Computed values

rhombohedral Mg$_{5}$Ta$_{3}$N$_{8}$ (R-3m, #166), point defect $\mathrm{Va_{Mg}}^{×}$ (site 2 of 3), 32-atom supercell, referenced to the pure elements
functional: r2SCAN+D3(BJ)-ATM
formation energy: 3.3 eV